formula; system; theory; remark; result
gas-phase reaction Ru(cyclo[CHCHCHCHN])(EtCp) + Si(OH)(NH2)3 → Ru(OSi(NH2)3)(EtCp) + cyclo[CHCHCHCHNH]; "second reactant: a molecular model of a silanol on nitride; surface modeled: silicon nitride"; ωB97X-D3(BJ); another of the model's groups binds in the highest saddle, which may lie too low; "Δ‡S at 298 K and 1 bar (singlet PES, referenced to separated reactants) -197.9 J/(mol K); ΔZPE‡ (singlet, relative to separated reactants) -5.7 kJ mol⁻¹"
Mg-doped, O-deficient tetragonal ZrO2 (P42/nmc) with Mg on 3.12% of cation sites and compensating vacancies on 1.56% of O sites; clamped to the polar phase's (111) plane at +1% biaxial strain, in its own lowest orientation, one quasi-random Zr31MgO63 cell; r²SCAN+rVV10; -; "average dynamical charge of Mg, Born (transverse) 2.28 e; average dynamical charge of Zr, Born (transverse) 5.39 e; average dynamical charge of O, Born (transverse) -2.69 e"
Ge(100)-(2×1), with one H on each dimer atom; band of the torsion of CH3 bonded to N (4 modes per cell) at the reacting site after the step Ge-H* + Hf(NEtMe)4 → Ge-Hf(NEtMe)3* + HNEtMe, 1.3 nm² cell; r²SCAN+rVV10; the product may have lower forms; relative weight of the specified vibration in the band 63 %
the reaction BH3* + F* → BH2* + HF* on Ir(211); -; r²SCAN+rVV10//rev-vdW-DF2; "the same calculation in rev-vdW-DF2 missed its lab check; an earlier saddle may be higher"; energy barrier measured from the isolated adsorbed reactants 0.76 eV
rock-salt Al0.67Sc0.33N doped with 4.17 at.% In (cation basis); stress-free, one quasi-random Al30Sc16In2N48 cell; LDA; not checked against measurements; lattice parameter a 4.205 Å
aqueous Si–F bond cleavage in Si(OH)2F-F by H2O with the assistance of HF; 3 further explicit waters, etchant at 1 mol/L, associative path; LC-ωPBE-D3(BJ)/SMD//B3LYP-D4; this method missed its lab check; "reactant-complex free energy at 25 °C, referenced to the free reactants 15.3 kJ mol⁻¹; relative Gibbs energy of TS1 (Si-O bond forming and H transfer, 25 °C, separated reactants taken as zero) 39.1 kJ mol⁻¹; Gibbs energy of the addition intermediate at 25 °C measured from the isolated reactants 25.5 kJ mol⁻¹; ΔG(separated reactants → TS2) for Si–F bond cleavage with 4 transfers of H at 25 °C 56.0 kJ mol⁻¹; Gibbs free energy of the product complex relative to the separated reactants at 25 °C 35.5 kJ mol⁻¹"
nitrogen incorporated in place of oxygen in an amorphous In-Ga-O network (In-to-Ga ratio of 1 to 5); charge +1, as N bonded to an O, with O bonded to Ga at 1.92 Å, Ga at 1.98 Å, and N bonded to Ga at 1.90 Å, Ga at 2.06 Å, In at 2.20 Å; r²SCAN; a learned potential made the glass; "O–N bond distance 1.501 Å; highest harmonic wavenumber of the defect with the host atoms frozen 841 cm⁻¹; net charge on that O (Bader partitioning) -0.91 e; net charge on that N (Bader partitioning) -0.89 e"
vacuum-separated Hf0.5Zr0.5O2 (001) slab containing 6 cation planes and constructed from the non-centrosymmetric orthorhombic structure (space group Pca2_1); polar axis c, Hf and Zr in alternate planes, with 2 HF taken up on each face per 26 Å² cell, faces named by its polarization as cut; r²SCAN+rVV10; "not checked against measurements; the film left that phase as it relaxed, and what it became depends on the search; sensitive to the arrangement of H"; difference in vacuum energy level, positively poled face minus negatively poled face 0.00 eV
V_O–2H complex near the interface of a-HfO2 on a-InGaZn4O7; 0.9 Å into the amorphous InGaZn4O7 from interface 2; r²SCAN; "one site in one model; one charge is only metastable; includes a wider rearrangement of the stack; the same calculation in HSE06 missed its lab check"; E(+2/0) − EV, with EV of amorphous InGaZn4O7 2.56 eV
N,N'-dimethylacetamidinate (Me-amd) adlayer on Co/Si-terminated CoSi(100); 1.56 nm² cell, Me-amd: N,N'-dimethylacetamidinate; RPBE//rev-vdW-DF2; not checked against measurements; "integral formation energy per adsorbate at 0.6 nm⁻² coverage, vs. CH4(g), NH3(g) and H2(g) 4.34 eV; integral formation energy per adsorbate at 1.3 nm⁻² coverage, vs. CH4(g), NH3(g) and H2(g) 4.46 eV; integral formation energy per adsorbate at 1.9 nm⁻² coverage, vs. CH4(g), NH3(g) and H2(g) 4.52 eV; integral formation energy per adsorbate at 2.6 nm⁻² coverage, vs. CH4(g), NH3(g) and H2(g) 4.62 eV; integral formation energy per adsorbate at 3.2 nm⁻² coverage, vs. CH4(g), NH3(g) and H2(g) 5.15 eV; integral formation energy per adsorbate at 3.8 nm⁻² coverage, vs. CH4(g), NH3(g) and H2(g) 5.47 eV"
4H-SiC(0001) with a single hydrogen atom chemisorbed on each first-layer Si atom; etch step (*C)3SiH + HCl(g) → (*C)3SiCl + H2(g) (HCl replacing H), 0.98 nm² cell; transition-state theory on HSE06-D3(BJ)//r²SCAN+rVV10 with a ωB97M-V cluster correction; "r2SCAN+rVV10 missed its lab check on barriers; on the hexagonally stacked one of this polytype's two terraces"; "log10(r/s⁻¹) for barrier crossing per vacant site from the gas at 1 Torr and 25 °C -26.2; log10(r/s⁻¹) for barrier crossing per vacant site from the gas at 1 Torr and 250 °C -13.7; log10(r/s⁻¹) for barrier crossing per vacant site from the gas at 1 Torr and 600 °C -7.0; log10 of the rate constant in s⁻¹ for reaction from the adsorbed state at 25 °C -19.5"
a-InGaZnO4 (6.9 OH/nm²); "C atom (in C5HF6O2; bonded to H and 2 C) of reacted hexafluoroacetylacetone (enol) (split into C5HF6O2 (on Ga) and H (on O)), coverage 0.86 per nm²"; r²SCAN on r²SCAN+rVV10 geometries; "one small patch, and a learned potential made the glass; the surface is metastable, as it has a lower form; other products may be lower; less sure, as electrons probably drifted into a level that the hole pulls down"; "Q_Bader of C (final state, incl. core-hole charge) -1.22 e; change in adsorbate Bader electron population from the ground state to the core-hole state (overestimates electron transfer) 0.17"